First-principles data

alpha-quartz SiO<sub>2</sub>, point defect Au<sub>Si</sub>, charge +1, spin 1, about C1 symmetry, nucleus: O with 1 Si at 1.65 Å and 1 Au at 1.87 Å, 1.87 Å from the atom with the most spin, the higher in isotropic coupling's size of 2 such by r²SCAN on HSE06 geometries (remark: in a test radical the isotropic part was over 25% off the all-electron value) -> isotropic ¹⁷O hyperfine constant A<sub>iso</sub> -19.6 MHz, anisotropic ¹⁷O hyperfine coupling constant b (A∥ = a + 2b) -25.8 MHz
monoclinic HfO<sub>2</sub>, point defect Al<sub>Hf</sub>, charge +1, spin 1, about C1 symmetry, nucleus: O with 3 Hf at 2.03 to 2.18 Å, 2.71 Å from the atom with the most spin by PBEsol on HSE06 geometries (remark: a lower, rearranged state exists) -> isotropic ¹⁷O hyperfine constant A<sub>iso</sub> -3.99 MHz, anisotropic ¹⁷O hyperfine coupling constant b (A∥ = a + 2b) -6.66 MHz, atomic spin population (Voronoi partitioning) 0.087 electrons